Calculated properties

[HSE06 on r²SCAN geometries] amorphous In-Ga-Zn oxide (In:Ga:Zn = 5:1:6), O atom (bonded to 2 In, 1 Ga and 1 Zn; 3.04 Å from the defect) at an O vacancy holding two H (charge 0; as one H on metal and a hydroxyl; the missing O was bonded to 2 In and 1 Ga; nearest metals Ga at 1.9 Å, In at 2.3 Å, In at 2.5 Å, Zn at 3.2 Å and Zn at 3.8 Å) (remark: such values missed their lab check; a learned potential made the glass; it may ionize in a larger cell): C_Q (e²qQ/h) of ¹⁷O = 2.76 MHz
[optB88-vdW//rev-vdW-DF2] dissociation of adsorbed HCOOH into adsorbed CHOH and O on Mo(321) with 1.2 preadsorbed ethylbenzene molecules per nm², 1.67 nm² cell, PhEt: ethylbenzene (remark: the same calculation in rev-vdW-DF2 missed its lab check on clean surfaces' barriers; the clean surface's cell may differ in width): change in apparent activation energy relative to the clean surface, both measured from the gas phase = -0.16 eV
[DD-r²SCAN + one-dimensional multiphonon theory with HSE06 coupling] rutile stannic oxide (#136), Zn replacing Sn (Zn_Sn), spin-polarized, total moment 1 μB at charge state -1 and 0 μB at charge state -2 (remark: the carrier changes its orbital on the way; from an extrapolated curve; near or past the s-wave limit, so it only shows fast capture; such values missed their lab check badly, and real capture can be far faster): hole-capture cross section of the -2 charge state at 300 K, direct multiphonon process = 2.6e-13 cm²
[DD-RSH-CAM] fluorite calcium difluoride, Bi replacing Ca (Bi_Ca) (remark: a further charge may be stable): lowest stable net charge = -3 e
[HSE06 + one-dimensional multiphonon theory] rutile titania, Y replacing Ti (Y_Ti), spin-polarized, total moment 1 μB at charge state 0 and 0 μB at charge state -1 (remark: depends on the cell's size; the host also self-traps holes; from an extrapolated curve; other routes probably dominate; such values missed their lab check badly, and real capture can be far faster): hole-capture cross section of the -1 charge state at 300 K, direct multiphonon process = 2.6e-16 cm², hole-capture cross section of the -1 charge state at 150 K, direct multiphonon process = 1.1e-17 cm², hole-capture cross section of the -1 charge state at 450 K, direct multiphonon process = 1.1e-15 cm², hole trapping coefficient at 300 K via direct multiphonon emission, trap charge state -1 prior to capture = 1.8e-09 cm³/s, Ea of the hole-capture cross-section σp(T) around 300 K (initial charge state q = -1) = 0.11 eV
[RPBE] P substituting for Si at the coincidence interface of C54 TiSi2(001) with Ti-terminated TiN(111), one solute atom in 1.38 nm², cells matched 7:19 at the surfaces, in-plane twist 4.2°, TiN strains -3.1% and -3.6%, abc setting ordered shortest to longest (remark: the same calculation in r2SCAN missed its lab check; an idealized interface, with no sites tried inside the TiN; the host has moments that may be an artifact; the interface was relaxed in a higher electronic state; the conductor would break within itself first): Rice-Wang change in cleavage work per impurity atom (negative when embrittling), impurity left on the TiSi2 side of the cleaved interface = 0.01 eV
[r²SCAN+rVV10] parallel bilayer of CdI2-type ZnBr2 on ZrS2 with its upper layer shifted 5/6 of the cell's long diagonal from AbC CaB stacking, site labels read bottom to top with capitals for anions, layers strained to one common lattice, AbC AbC stacking at 1/3 (remark: not checked against measurements): ΔE_stack vs. AbC AbC = 40.25 meV per unit cell, interlayer distance between facing atomic planes = 3.486 Å, electrostatic potential of the top vacuum region relative to the bottom one = 91.7 mV
[PBEsol ΔSCF on r²SCAN geometries] sandwich of m-phase HfO2(010) between molybdenum (110) slabs (oxygen content raised by 5.6 atoms per nm²), Mo atom (bonded to 1 H at 1.85 Å and 10 Mo at 2.60 to 3.18 Å; bonded to the added H; in the electrode's outer plane) at H on O's site (1.8 Å into the monoclinic HfO2(010) from the electrode's outer plane) in a stack (remark: atoms' shifts narrowly missed their lab check; one small model of the interface): Mo 3d core-level shift (CLS) referenced to the same atom in the defect-free cell = -0.24 eV, initial-state term of ΔEB(Mo 3d) relative to the same atom in the defect-free model = -0.26 eV, screening part of the defect-induced Mo 3d core-level shift (same atom, with vs. without the defect) = 0.02 eV
[rev-vdW-DF2] the reaction ZrCl4* + AlH2* → AlH2Cl* + ZrCl3* on Al-terminated D023-ZrAl3(110) (remark: this method missed its lab check): ETS − EIS, with the reactants adsorbed separately as the initial state = 0.49 eV
[r²SCAN+rVV10] ZB Al0.67Sc0.33N containing 8.33% zinc and 8.33% hafnium (cation basis), stress-free, Al24Sc16Hf4Zn4N48 SQS supercell, one configuration: V per cation = 24.26 Å3
[HSE06 hybrid DFT] HfO2 (Pca21), Al on Hf's site next to N on O's site, charge -1, spin 1/2, on the O site with 3 Hf at a mean 2.10 Å, about C1 symmetry, nucleus: O with 3 Hf at 2.02 to 2.16 Å, 2.69 Å from the atom with the most spin (remark: the electron may be partly the host's own): smallest-magnitude principal value of the ¹⁷O hyperfine tensor = -7.72 MHz, ¹⁷O HFC principal value Aii (second largest in magnitude) = -7.81 MHz, largest-magnitude principal value of the ¹⁷O hyperfine tensor = -28.6 MHz, core-polarization contribution to the ¹⁷O isotropic hyperfine coupling constant = 5.58 MHz
[HSE06 hybrid DFT] monoclinic zirconium oxide (#14), F replacing O complexed with N replacing O (F_O–N_O), charge -1, spin 1/2, on the O site with 4 Zr at a mean 2.21 Å and the O site with 3 Zr at a mean 2.09 Å, about C1 symmetry, nucleus: Zr with 6 O at 2.10 to 2.30 Å and 1 F at 2.18 Å, with the most spin (remark: hardly checked against measurements for such a metal; much of the isotropic part may be the PAW potential's error; the isotropic part is numerically unsure by about 3 MHz; the orbital term is left out, and may be large; the isotropic part lacks core polarization): a_iso(⁹¹Zr) = 52.3 MHz
[r²SCAN-D4/SMD//B3LYP-D4] H3PO4-assisted Si-O hydrolysis step in aqueous etching of SiO2 (modeled by the SiF3-OSi(OH)F2 cluster), with 3 extra explicit water molecules and 1 M etchant, via an associative route other than the lowest route identified (remark: this method missed its lab check; rough, as a constrained structure stands in for a saddle): ΔG‡(25 °C, largest rise from reactants or any earlier minimum) = 51.2 kJ mol⁻¹
[ωB97X-D3(BJ)] gas-phase oxidative addition TaHCp2 + HCl → TaH2Cp2Cl (remark: the path may end in a higher isomer of the product): Ta Hirshfeld charge (product) = 0.35 e
[harmonic transition-state theory on RPBE//rev-vdW-DF2] CH3N(CH2)CH2CH2N(ads) → CH2N(CH2)CH2CH2N(ads) + H(ads) on Al-terminated Ni2Al3(10-11): decadic logarithm of the forward rate coefficient in s⁻¹ at 200 °C = -3.9, decadic logarithm of the forward rate coefficient in s⁻¹ at 300 °C = -1.0, decadic logarithm of the forward rate coefficient in s⁻¹ at 400 °C = 1.1, lg(k_rev/s⁻¹) at 300 °C, site-normalised, unit coverages = -2.9
[RPBE//rev-vdW-DF2] reaction Rh(CH2CHCHCH2)(Cp)* → Rh(CH2CHCCH2)(Cp)* + H* on Rh(211) precovered with 7.9 NH per nm², surface cell area 1.78 nm²: transition-state energy referenced to the vapour-phase reactant = 2.70 eV
[rev-vdW-DF2 on r²SCAN+rVV10 geometries] amorphous-phase LaAlO3, one Ne atom (remark: not checked against measurements; a learned potential made the glass; in some cells a structure isn't fully relaxed, or a lower site may be missing): solution energy at the most stable site (relative to the free gas, negative if bound, median of 5 cells) = 0.45 eV
[PBEsol ΔSCF on r²SCAN+rVV10 geometries] (111) surface of iridium with 25% of its fcc hollows occupied by oxygen in a 2×2 superstructure, surface O atom (bonded to Ir, and to C of the adsorbate; 0.9 Å above the adsorbate-free surface's top heavy atom) beside intact adsorbed CF3, at a coverage of 0.98/nm² (remark: its lab check passed, but had no case like this; a bond of the surface opens): binding energy of the O 1s photoemission line (zero at the Fermi level, calibrated using one measured line) = 531.13 eV
[r²SCAN on r²SCAN+rVV10 geometries] dried amorphous SiO2, with strained, exposed Si and 1.4 free OH per nm², O atom (bonded to C and Si, and to Si of the surface) of intact adsorbed SiPh(OMe)3, coverage 0.69 per nm² (remark: one small patch, and a learned potential made the glass; the surface is metastable, as it has a lower form; at best metastable, as a reacted form is lower): ground-state QTAIM charge of O = -1.44 e, q_Bader(O) with the core hole (hole charge included) = -0.85 e, adsorbate's uptake of Bader electrons in response to core ionisation (overstates the charge transfer) = 0.12
[ωB97X-D3(BJ)] transition state of the gas-phase ligand exchange Cu(iPr-amd) + SiCl4 → CuCl + SiCl3N(C(CH3)(NCH(CH3)2))(CH(CH3)2), singlet path; iPr-amd: N,N'-diisopropylacetamidinate: interatomic distance R(Cu-N) of the cleaving bond = 2.00 Å, Mayer bond order of the breaking Cu–N bond = 0.77, interatomic distance R(Si-Cl) of the cleaving bond = 2.09 Å, Mayer bond order of the breaking Si–Cl bond = 1.01, interatomic distance R(Cu-Cl) of the incipient bond = 2.33 Å, BO_Mayer(Cu–Cl) of the forming bond = 0.37
[RPBE//r²SCAN+rVV10] H-covered GaP(001)-2×2, neutral O atom on P's site, one H on each dimer, 1.18 nm² cell (remark: r2SCAN+rVV10 missed its lab check; includes a rearrangement of the surface): segregation energy from the ninth to the third atomic layer (negative if favorable) = -0.49 eV, segregation energy, atomic layer 9 → atomic layer 7 (negative values favor segregation) = -0.08 eV
[r2SCAN meta-GGA] a-In-Zn-O (cation ratio In:Zn = 1:2), Zn atom (bonded to 5 O; to 4 O without the defect; 2.72 Å from the defect) at interstitial H (charge -1; as a hydroxyl; nearest metals Zn at 2.4 Å, In at 2.5 Å, Zn at 2.6 Å, In at 2.7 Å and Zn at 2.7 Å) (remark: such values missed their lab check; a learned potential made the glass; it may ionize in a larger cell; metals trap two of the electrons, and in HSE06 such forms are almost never as stable as charge +1): ⁶⁷Zn quadrupolar coupling constant C_Q = 25.5 MHz, electric-field-gradient (EFG) asymmetry η = 0.45
[binary-encounter-Bethe (BEB) theory on Hartree-Fock orbitals with an ωB97M-V threshold] gaseous Sb(OEt)3, name: triethoxoantimony (remark: this method missed its lab check): maximum total electron-impact ionization cross section = 23.7 Å²
[LAK on r²SCAN geometries] amorphous Ga2O3, Ga atom (bonded to 4 O; to 5 O without the defect; 2.43 Å from the defect) at an O vacancy holding one H (charge +1; as H on metal; the missing O was bonded to 3 Ga; nearest metals Ga at 1.9 Å, Ga at 2.0 Å, Ga at 2.4 Å, Ga at 2.8 Å and Ga at 3.6 Å) (remark: such values missed their lab check; a learned potential made the glass): ⁷¹Ga quadrupolar coupling constant C_Q = 15.3 MHz